Computed values

Calculations on VMoC in Pna21 with r²SCAN yield a net magnetic moment μ of 0.00 μ_B/atom.
Calculations on Ta2SiO7 in P2 with r²SCAN+rVV10 yield a net magnetic moment μ of 0.00 μ_B/atom.
With r²SCAN+rVV10, we obtain for HfGeF8 in Cmmm a net magnetic moment μ of 0.00 μ_B/atom.
Calculations on HfNiAs2 in P-6m2 with r²SCAN+rVV10 yield a net magnetic moment μ of 0.00 μ_B/atom.
Calculations on Ag2AlBO4 in P-1 with r²SCAN yield a net magnetic moment μ of 0.00 μ_B/atom.
With r²SCAN, we obtain for RbFeSiO4 in C2 a net magnetic moment μ of 0.00 μ_B/atom.
With r²SCAN, we obtain for Cu3InO6 in Cm (remark: the magnetic order is undecided) a net magnetic moment μ of 0.13 μ_B/atom.
With r²SCAN, we obtain for Cr2MnGe in Ama2 a net magnetic moment μ of 0.70 μ_B/atom.
With r²SCAN+rVV10, we obtain for MgNi4As3 in Imm2 a net magnetic moment μ of 0.00 μ_B/atom.
Calculations on Li3BP2O8 in C2/c with r²SCAN yield a net magnetic moment μ of 0.00 μ_B/atom.
Calculations on CaAgCuCl4 in P4/mmm with r²SCAN yield a net magnetic moment μ of 0.00 μ_B/atom.
With r²SCAN, we obtain for CaZnS2 in P3m1 a net magnetic moment μ of 0.00 μ_B/atom.
With r²SCAN, we obtain for Nb4Si3 in C2/c a net magnetic moment μ of 0.00 μ_B/atom.
With r²SCAN, we obtain for GeReO4 in Cmmm a net magnetic moment μ of 0.00 μ_B/atom.
With r²SCAN, we obtain for Co4PtZn4 in I4/mmm a net magnetic moment μ of 0.00 μ_B/atom.
Calculations on ZnGa2TiO6 in P63mc with r²SCAN yield a net magnetic moment μ of 0.00 μ_B/atom.
Calculations on AuGeN in P63mc with r²SCAN yield a net magnetic moment μ of 0.00 μ_B/atom.
Calculations on CrMoO3 in P2/c with r²SCAN+U yield a net magnetic moment μ of 0.00 μ_B/atom.
Calculations on Ga8Si in Imma with r²SCAN yield a net magnetic moment μ of 0.00 μ_B/atom.
Calculations on NiSc3O6 in P1 with r²SCAN+U (remark: the magnetic order is undecided) yield a net magnetic moment μ of 0.10 μ_B/atom.
With r²SCAN+U, we obtain for Sr2CuSbO6 in Fm-3m a net magnetic moment μ of 0.00 μ_B/atom.
With r²SCAN+rVV10, we obtain for MgSiO2(TeO3) in C2/c a net magnetic moment μ of 0.00 μ_B/atom.
Calculations on Mg2NiO3 in P-3m1 with r²SCAN+U (remark: the magnetic order is undecided) yield a net magnetic moment μ of 0.33 μ_B/atom.
With HSE06, we obtain for LaWO3 in Pnma a net magnetic moment μ of 0.00 μ_B/atom.
With r²SCAN+U, we obtain for erbium manganite (ErMnO3) in R3 (remark: 4f moments left out) a net magnetic moment μ of 0.80 μ_B/atom.
Calculations on Sc2MoO5 in P21/c with r²SCAN yield a net magnetic moment μ of 0.00 μ_B/atom.
Calculations on La2V2Ge3 in Cmmm with r²SCAN yield a net magnetic moment μ of 0.00 μ_B/atom.
With r²SCAN+U, we obtain for SrY2NiO5 in C2/c a net magnetic moment μ of 0.00 μ_B/atom.
Calculations on MgRu6Si5 in Immm with r²SCAN yield a net magnetic moment μ of 0.00 μ_B/atom.
With r²SCAN, we obtain for LaAu2InO4 in P2/c a net magnetic moment μ of 0.00 μ_B/atom.
Calculations on YAu4P2F in Pmmn with r²SCAN+rVV10 yield a net magnetic moment μ of 0.00 μ_B/atom.
With r²SCAN, we obtain for Sc4InN5 in I4/mmm a net magnetic moment μ of 0.00 μ_B/atom.